Calculated properties

Within r2SCAN meta-GGA, LuMnFeO4 (Imma, #74) is found to have a largest atomic moment of 3.96 μB, a magnetisation of 0.00 T and a lead of parallel spins over the best other order of -296 meV per magnetic atom.

Within r2SCAN meta-GGA, NaFe2O4 (P-1, #2) is found to have a density of 4.00 g/cm³, an energy above competing phases of 47 meV/atom and a cohesive energy of 4.72 eV/atom.

Within r2SCAN meta-GGA, PbCu5O6 (Imma, #74) is found to have a largest altermagnetic splitting of 0.08 eV, a mean altermagnetic splitting of 0.011 eV and a lead of the best altermagnetic order over the best other of 2.7 meV per magnetic atom.

SrHgCl4 (I41/a, #88) was studied in HSE06 hybrid DFT, where its calculated least direct gap equals 4.16 eV.

Ni3Al6Si (I4/mmm, #139) was studied in r2SCAN meta-GGA, where its density equals 4.31 g/cm³, its cohesive energy equals 4.42 eV/atom and its states at Fermi level equals 0.15 per eV per atom.

BaZr(BO3)2 (C2/c, #15) was studied in HSE06 hybrid DFT, where its calculated band gap equals 5.29 eV.

Within r2SCAN+rVV10, Ga3O4F (P-3) is found to have a net magnetic moment of 0.00 μB per atom.

CeAu2Si2 (I4/mmm, #139) was studied in GGA-PBE, where its net magnetic moment equals 0.00 μB per atom.